Calculated properties

- hexagonal BaPd5 (P6/mmm, #191), neutral vacancy on the Pd sublattice (V_Pd): r2SCAN with the RPA's correction energy of a vacancy of Pd with the RPA's correction 0.86 eV
- D024 Pd3Ti, neutral vacancy on the Pd sublattice (V_Pd): r2SCAN with the RPA's correction energy of a vacancy of Pd with the RPA's correction 2.33 eV
- B2 PdSc, neutral vacancy on the Pd sublattice (V_Pd): r2SCAN with the RPA's correction energy of a vacancy of Pd with the RPA's correction 2.28 eV
- hexagonal GaPd3 (P63/mmc, #194), neutral vacancy on the Pd sublattice (V_Pd): r2SCAN with the RPA's correction energy of a vacancy of Pd with the RPA's correction 0.88 eV